Relaxed structures from a DFT study of the etch step *GaF + HF(g) → *GaF-F + H (on 1 P) (HF splitting its H-F bond; once the site has reacted with 1 HF) on bare GaP(110)

They can include metastable forms and reference structures, such as a clean host or a free molecule. Learned potentials proposed many of the starting structures, and made any amorphous part.

A slab (F2Ga30H2P30), relaxed in r2SCAN+rVV10 with the first 24 atoms held:
64
Lattice="11.5331 0 0 0 10.8735 0 0 0 25" pbc="T T F"
P 1.923 1.507 6
P 5.767 1.509 6
P 9.61 1.507 6
P 1.922 6.945 6.001
P 5.767 6.945 6
P 9.611 6.945 6.001
Ga 0 0.376 6.609
Ga 3.845 0.375 6.609
Ga 7.688 0.375 6.609
Ga 0 5.812 6.609
Ga 3.845 5.813 6.609
Ga 7.689 5.813 6.609
Ga 1.923 2.694 8.055
Ga 5.767 2.695 8.055
Ga 9.611 2.694 8.055
P 0 4.058 8.123
P 3.844 4.06 8.124
P 7.689 4.06 8.124
Ga 1.922 8.131 8.055
Ga 5.767 8.131 8.055
Ga 9.611 8.131 8.055
P 0 9.496 8.125
P 3.844 9.496 8.125
P 7.689 9.496 8.125
Ga 7.701 0.016 10.034
P 5.762 1.375 10.027
Ga 7.702 5.439 10.045
P 1.907 6.811 10.047
P 5.764 6.799 10.034
P 9.624 6.809 10.039
Ga 0.011 0.004 10.057
Ga 3.83 0.002 10.055
P 1.928 1.393 10.054
P 9.62 1.385 10.054
Ga 3.828 5.439 10.051
Ga 11.531 5.409 10.061
Ga 5.757 2.761 11.937
P 7.695 9.476 11.908
P 0.001 4.023 11.99
P 3.832 4.095 12.005
P 7.708 4.057 11.974
Ga 1.937 8.14 12.023
Ga 9.628 8.128 12.015
Ga 5.744 8.151 11.978
P 0.007 9.509 11.986
P 3.836 9.521 11.956
Ga 9.607 2.646 12.08
Ga 1.935 2.654 12.083
Ga 0.024 5.8 13.476
Ga 7.737 5.828 13.466
Ga 3.833 5.874 13.521
Ga 7.767 0.14 13.63
Ga 0.001 0.364 13.555
P 5.729 1.292 13.773
Ga 3.682 0.028 13.863
P 1.904 1.509 14.139
P 1.909 6.984 14.108
P 5.818 6.978 14.053
P 9.644 6.956 14.083
P 9.585 1.458 14.153
H 5.841 2.131 14.907
H 6.617 8.839 14.961
F 7.217 9.573 15.186
F 3.977 9.795 15.23

A slab (F2Ga30H2P30), relaxed in r2SCAN+rVV10 with the first 24 atoms held:
64
Lattice="11.5331 0 0 0 10.8735 0 0 0 25" pbc="T T F"
P 1.923 1.507 6
P 5.767 1.509 6
P 9.61 1.507 6
P 1.922 6.945 6.001
P 5.767 6.945 6
P 9.611 6.945 6.001
Ga 0 0.376 6.609
Ga 3.845 0.375 6.609
Ga 7.688 0.375 6.609
Ga 0 5.812 6.609
Ga 3.845 5.813 6.609
Ga 7.689 5.813 6.609
Ga 1.923 2.694 8.055
Ga 5.767 2.695 8.055
Ga 9.611 2.694 8.055
P 0 4.058 8.123
P 3.844 4.06 8.124
P 7.689 4.06 8.124
Ga 1.922 8.131 8.055
Ga 5.767 8.131 8.055
Ga 9.611 8.131 8.055
P 0 9.496 8.125
P 3.844 9.496 8.125
P 7.689 9.496 8.125
Ga 7.692 0.016 10.033
P 5.756 1.368 10.03
P 9.615 1.386 10.049
Ga 0.014 5.424 10.049
Ga 7.683 5.436 10.046
P 1.924 6.814 10.05
P 9.622 6.794 10.02
Ga 0.005 0.004 10.055
P 1.918 1.392 10.051
Ga 3.847 5.43 10.059
P 5.765 6.818 10.053
Ga 3.825 10.868 10.062
Ga 9.617 8.143 11.95
P 7.689 9.482 11.908
Ga 5.769 2.695 11.981
Ga 9.622 2.682 12.049
P 7.692 4.044 11.971
P -0.001 4.068 11.985
P 3.842 4.052 11.999
Ga 1.935 8.144 12.029
Ga 5.735 8.143 12.04
P 0.006 9.516 11.992
P 3.835 9.524 11.973
Ga 1.926 2.667 12.07
Ga 0.041 0.398 13.541
Ga 0.025 5.833 13.495
Ga 3.821 5.831 13.5
Ga 7.613 5.812 13.456
Ga 7.907 0.13 13.636
P 5.8 1.201 13.839
Ga 3.687 0.025 13.886
P 9.56 6.941 14.008
P 1.934 1.541 14.129
P 9.65 1.535 14.116
P 1.912 6.985 14.114
P 5.743 6.968 14.111
H 5.895 2.076 14.947
H 8.775 8.662 14.86
F 8.29 9.488 15.131
F 3.789 9.801 15.277
